Simulation summary

[ωB97M-V/SMD//B3LYP-D4 with no outer waters] [Ga(NO2)(H2O)5]2+ cation in aqueous media, octahedral, singlet, ligand bound by 1 O; ligand, in any protonation state: nitrite: intrinsic atomic orbital charge on Ga = 1.39 e, intrinsic atomic orbital charge on the NO2 ligand = -0.61 e, mean intrinsic atomic orbital charge per water ligand = 0.24 e, intrinsic atomic orbital charge on the most positive H = 0.458 e
[vdW-DF2] O2 adsorbate on TiN(111) capped with a saturated NH layer in place of the next N layer, 1.08 intact molecules per nm² (remark: not checked against measurements; an idealized termination; a bond of the surface opens): adsorption energy (negative if bound) = -2.55 eV
[r2SCAN ΔSCF on r2SCAN+rVV10 geometries] hydrogen-passivated Si0.5Ge0.5(100)-2×1 surface (one H on each dimer atom), surface Si atom (bonded to H and Si, and to 2 O of the adsorbate; 0.4 Å above the adsorbate-free surface's top heavy atom) beside reacted O3 (split into O (on Si) and O2 (on Ge and Si)), coverage 0.82 × 10¹⁴ cm⁻² (remark: one random arrangement of the alloy; other products may be lower): core-level Si 2p3/2 binding energy (from the vacuum level of the adsorbate-free surface, calibrated to one measured line) = 105.77 eV, core-level Si 2p3/2 binding-energy shift (relative to the substrate's own line) = 1.81 eV, initial-state part of the Si 2p3/2 shift (relative to the substrate's own line) = 0.64 eV, final-state (screening) part of the Si 2p3/2 shift (relative to the substrate's own line) = 1.17 eV
[scalar-relativistic LDA] neutral P atom interacting with a neutral Te atom in vacuum, state: lowest found, energy reference: free atoms (remark: not checked against measurements): interaction energy (1.2 Å apart) = 59.00 eV, interaction energy (1.3 Å apart) = 38.83 eV, interaction energy (1.4 Å apart) = 24.48 eV, interaction energy (1.5 Å apart) = 14.36 eV, interaction energy (1.6 Å apart) = 7.355 eV, interaction energy (1.8 Å apart) = -0.467 eV
[HISS] near-interfacial H_i defect in an a-HfO2/a-In3GaZn2O8 stack, 1.7 Å deep in the amorphous HfO2 measured from interface #1, number of bonds: 1 to O for charge +1 e, 1 to In and 1 to Zn for charge -1 e (remark: one site in one model; one charge is only metastable; its depth differs with its charge; the same calculation in HSE06 missed its lab check): transition level above valence band of amorphous In3GaZn2O8 (+1/-1) = 3.63 eV
[CCSD(T)//ωB97X-D3(BJ)] gas-phase ion-pair formation e⁻ + MoCpBr → MoCp⁺ + Br⁻ + e⁻ (remark: not checked against measurements): thermochemical threshold energy at 0 K = 7.30 eV
[DFT (r2SCAN)] the Σ93 (825)[11-2] symmetric tilt grain boundary in fcc Al (remark: this method missed its lab check): grain boundary energy = 0.63 J/m², excess volume per area = 0.41 Å
[RPA@r2SCAN on r2SCAN+rVV10 geometries] hexagonal wurtzite GaN, (0001)-oriented film at -2% epitaxial strain, biaxial, uniform switching through the hexagonal layered (h-BN-type) phase (remark: not checked against measurements): switching barrier = 721.7 meV per formula unit
[DFT (r2SCAN)] monoclinic HfO2 (P21/c, monoclinic), H–C defect pair (H_i–C_O), +1 charge state, on the oxygen site with 3 hafnium neighbors between 2.04 and 2.14 Å: Bader charge of O (one atom 1.7 Å from the defect's centre) = -1.18 e, Bader charge of Hf (mean over 2 atoms 2.4 Å from the defect's centre) = 2.54 e, Bader charge of O (one atom 2.4 Å from the defect's centre) = -1.29 e, Bader charge of Hf (one atom 2.6 Å from the defect's centre) = 2.65 e, Bader charge of O (mean over 2 atoms 2.6 Å from the defect's centre) = -1.35 e, Bader charge of O (one atom 2.7 Å from the defect's centre) = -1.35 e
[r2SCAN + Boltzmann transport with a constant mean free path] ScAg2 (I4/mmm), r2SCAN structure (remark: this method missed its lab check; the mean Hall coefficient's sign depends on the scattering that is assumed): ordinary weak-field Hall coefficient at 295 K (negative if electron-like) (field along a) = -1.55 ×10⁻¹⁰ m³/C, ordinary weak-field Hall coefficient at 295 K (negative if electron-like) (field along c) = 3.20 ×10⁻¹⁰ m³/C, ordinary weak-field Hall coefficient at 295 K (negative if electron-like) (averaged over directions) = 0.031 ×10⁻¹⁰ m³/C
[HSE06 on r2SCAN geometries] InGaZnO4 quenched into the amorphous state at 270 K ps⁻¹, O atom (bonded to 1 In and 2 Ga; 3.75 Å from the defect) at an O vacancy holding one H (charge -1; as H on metal; the missing O was bonded to 2 In and 1 Ga; nearest metals Ga at 1.6 Å, In at 2.1 Å, In at 2.7 Å, Ga at 3.5 Å and Ga at 3.6 Å) (remark: such values missed their lab check; a learned potential made the glass; it may ionize in a larger cell; metals trap two of the electrons, and in HSE06 such forms are almost never as stable as charge +1): quadrupole coupling C_Q of ¹⁷O = 4.73 MHz
[CCSD(T)//ωB97X-D3(BJ)] gaseous Zn(SiMe3), name: (trimethylsilyl)zinc (remark: not checked against measurements): vertical ionization energy = 6.27 eV, adiabatic ionization energy = 5.96 eV, vertical electron affinity = 0.62 eV, adiabatic electron affinity = 0.91 eV, anion vertical detachment energy = 1.14 eV
[RPBE//r2SCAN+rVV10] Si(100)-(2×1), with one H on each dimer atom, after replacing 1.7 H per nm² by Cl, reaction H(surface) + 1/2 Cl2(g) → Cl(surface) + 1/2 H2(g), 1.18 nm² cell (remark: r2SCAN+rVV10 missed its lab check on metals): mean reaction energy (from zero up to this coverage) = -1.55 eV
[HSE06 on r2SCAN geometries] amorphous In-Zn-O with In:Zn = 1:3, O atom (bonded to 1 In and 3 Zn; 3.27 Å from the defect) at an O vacancy (charge 0; the missing O was bonded to 2 In and 2 Zn; nearest metals Zn at 1.6 Å, In at 2.0 Å, Zn at 2.2 Å, In at 2.6 Å and Zn at 2.7 Å) (remark: such values missed their lab check; a learned potential made the glass; it may ionize in a larger cell; the sign means little, as η is near 1): quadrupole coupling C_Q of ¹⁷O = -2.39 MHz
[rev-vdW-DF2] solid Mo(C4H6F3O)4O (C4H6F3O has SMILES CC(C)([O-])C(F)(F)F), molecular crystal, space group P-1, hypothetical packing copied from the W analogue: mean Mo-O bond length = 1.865 Å, shortest intermolecular F-F contact = 2.65 Å, shortest intermolecular F-H contact = 2.44 Å, shortest intermolecular O-H contact = 2.53 Å, shortest intermolecular Mo-O contact = 4.30 Å
[rev-vdW-DF2] Co(CH3C(O)CHC(CH2)O)(acac) adsorbed on Co/Si-terminated CoSi(100), acac: acetylacetonate (remark: this method missed its lab check): formation energy (against Co(s), CH4(g), H2O(g) and H2(g)) = 8.97 eV
[HSE06 (partly with r2SCAN force constants) + T-matrix and Boltzmann transport] cubic AsB, Se at the As position, q = +1, defect density 1×10²⁰ cm⁻³, without phonon-carrier scattering (remark: the same calculation in r2SCAN missed its lab check on dopants that give free carriers): lattice thermal conductivity at 300 K (free paths limited by boundaries to 20 nm) = 24.6 W/(m K), lattice thermal conductivity at 300 K (free paths limited by boundaries to 100 nm) = 103 W/(m K), lattice thermal conductivity at 300 K (free paths limited by boundaries to 1000 nm) = 452 W/(m K)
[LAK + Landauer transport] C interstitial solute at the 86° (8 -9 1 5)/(4 -3 -1 -15) asymmetric GB in hcp-Ru, site ranked 53 of 84 by stability with a machine-learned interatomic potential (1 = most stable), 0.97 solute atoms/nm² (remark: the same calculation in r2SCAN missed its lab check on pure metals' clean boundaries): specific resistance added to the clean boundary's = 0.017 fΩ m², specific resistance = 0.839 fΩ m², mean electron reflection probability (incident from the (8 -9 1 5) grain) = 55.0 %, mean electron reflection probability (incident from the (4 -3 -1 -15) grain) = 60.9 %, Landauer conductance per area = 0.6912 ×10¹⁵ S/m²
[PBEsol ΔSCF on HSE06 geometries] SiO2 film on (11-20)-oriented 4H-SiC, Si atom (bonded to 2 O at 1.61 to 1.63 Å and 2 C at 1.89 to 1.92 Å; bonded to the added C; 0.8 Å into the amorphous SiO2 from the interface) at interstitial C (charge 0; 0.8 Å into the amorphous SiO2 from the interface) in a stack (remark: atoms' shifts narrowly missed their lab check; one small model of the interface; atoms move off their sites; the frozen core made Si's shifts 12% too large in test molecules): core-level Si 2p binding-energy shift (relative to the same atom without the defect) = -0.50 eV, initial-state part of the Si 2p shift (relative to the same atom without the defect) = -0.29 eV, final-state (screening) part of the Si 2p shift (relative to the same atom without the defect) = -0.21 eV
[ωB97M-V//ωB97X-D3(BJ)] gas-phase dissociation TiCl4(PMe3)⁻ → TiCl3(PMe3) + Cl⁻ (remark: not checked against measurements; far from the other functionals): dissociation energy at 0 K = 2.24 eV
[r2SCAN-D4//ωB97X-D3(BJ)] gas-phase dissociative ionization e⁻ + ZrCl2(OEt) → ZrCl(OEt)⁺ + Cl + 2 e⁻ (remark: not checked against measurements): thermochemical threshold energy at 0 K = 11.71 eV
[DFT (r2SCAN)] oxygen vacancy in TiN(111)/a-HfO2/TiN(111) stack (+5.2 O/nm²), interface 1, a-HfO2 side, 3.6 Å from the electrode's surface plane, site bonded to 4 Hf, 8.6×10¹³ /cm² (remark: one site in one model; includes a wider rearrangement of the stack; not checked against measurements): formation energy at the electrode's Fermi level (against O2 molecules) = 6.05 eV, scavenging energy to move this site's O into the electrode (negative if favourable) (between the electrode's inner atoms) = 7.15 eV, scavenging energy to move this site's O into the electrode (negative if favourable) (in a vacancy of N that the electrode already has) = 1.16 eV, energy to move this site's O to the nearer interface (negative if favourable) = 0.31 eV
[r2SCAN ΔSCF on r2SCAN+rVV10 geometries] bare C54-TiSi2(001), O atom (bonded to Mo, and to Si and Ti of the surface) of intact adsorbed MoO2Cl2, coverage 0.64 per nm² (remark: not checked against measurements; the thin slab distorts; the surface is metastable, as it has a lower form; partly dissociated, with a bond stretched by over 18%; at best metastable, as a reacted form is lower): core-level O 1s binding-energy shift (relative to O bonded to Mo in gaseous MoO2Cl2, after adding the adsorbate-free surface's work function) = -4.60 eV, initial-state part of the O 1s shift (relative to O bonded to Mo in gaseous MoO2Cl2, after adding the adsorbate-free surface's work function) = -1.97 eV, final-state (screening) part of the O 1s shift (relative to O bonded to Mo in gaseous MoO2Cl2, after adding the adsorbate-free surface's work function) = -2.63 eV
[HSE06-D3(BJ)//r2SCAN+rVV10] β-Si3N4 (0001) surface with NH2 and NH densities of 6.0 and 6.0 nm⁻², respectively, reaction N-Hf(C5H5)(NMe2)2* + NH3 → N-Hf(C5H5)(NH2)(NMe2)* + HNMe2 (co-reactant's ligand exchange; following N-H* + HfCp(NMe2)3 → N-Hf(C5H5)(NMe2)2* + HNMe2; the grafted Hf is bonded to one NH of the surface), 1.50 nm² supercell (remark: not checked against measurements): adsorption energy before reaction (negative if bound) = -0.34 eV, reaction energy (from the separated reactants to the separated products) = 0.08 eV, reaction energy (from the separated reactants to the separated products, at the best site found) = -0.18 eV, reaction energy (from the separated reactants to the adsorbed products, before desorption) = 0.11 eV, desorption energy of the gaseous product = -0.03 eV
[ωB97M-V/SMD//B3LYP-D4 with no outer waters] aqueous half-reaction [RuO2F(OH)(H2O)] + H2O + 2 H⁺ + 2 e⁻ ⇌ [RuF(OH)3(H2O)2] (remark: this method missed its lab check; the method's mean absolute error on like measurements is 0.49 V): standard reduction potential vs SHE = 1.37 V
[PBEsol ΔSCF on r2SCAN+rVV10 geometries] uncovered (110) face of molybdenum, S atom (in C2H5S; bonded to C, and to 3 Mo of the surface) of the adsorbed product of the step EtSH → SEt* + H* (EtSH dissociates at a bond to H), coverage 0.89 × 10¹⁴ cm⁻² (remark: its lab check passed, but had no case like this; the product may have lower forms): core-level S 2p3/2 binding energy (from the Fermi level, calibrated to one measured line) = 162.86 eV
[r2SCAN+rVV10] α-cristobalite SiO2(101) with 4.9 single silanols per nm², reaction O-H* + AlMe3 → O-AlMe2* + CH4 (first ligand exchange), 1.63 nm² cell: zero-point correction to the activation barrier (from the adsorbed state) = -0.11 eV, zero-point correction to the transition-state energy (relative to the separated reactants) = -0.02 eV, zero-point correction to the adsorption energy before reaction = 0.09 eV, zero-point correction to the reaction energy (from the separated reactants to the separated products) = 0.06 eV
[hybrid DFT (HSE06)] BPd2 (Pnnm, orthorhombic), DFT-r2SCAN optimised structure, c0 < a0 < b0: ballistic conductance per area (across the (111) plane) = 0.539 ×10¹⁵ S/m²
[r2SCAN + transition-state theory with a kT/h prefactor] a Si dangling bond (backed by two N and one O) near the interface of Si4O5N2 on Si(001), 1.9 Å into the amorphous Si4O5N2 from interface 1, total charge 0, reaction: Si• + HCl → Si-Cl + H (remark: one path at one site in one model; an end point may not be fully relaxed; not checked against measurements): log10 of the zero-point-corrected forward rate per second (at 125 °C) = 4.1, log10 of the zero-point-corrected forward rate per second (at 400 °C) = 7.9, log10 of the zero-point-corrected reverse rate per second (at 125 °C) = 6.4, log10 of the zero-point-corrected reverse rate per second (at 400 °C) = 9.3
[r2SCAN+rVV10] HCl adsorbed on the bare (110) facet of Cu, 0.93 intact molecules per nm² (remark: at best metastable, as a reacted form is lower in r2SCAN+rVV10): net Bader charge on the adsorbate = -0.09 e, work function change on adsorption = -0.04 eV
[B3LYP-D4/C-PCM] Ge(GeH3)2F–GeH3 in aqueous solution, bond at the dash intact, prior to any attack: Ge-Ge distance (bond to the leaving group) = 2.447 Å
[PBE0-D3(BJ)//ωB97X-D3(BJ)] ion-pair production in the gas phase (e + SnH3F → SnH2F⁺ + H⁻ + e) (remark: not checked against measurements): thermochemical threshold energy at 0 K = 10.56 eV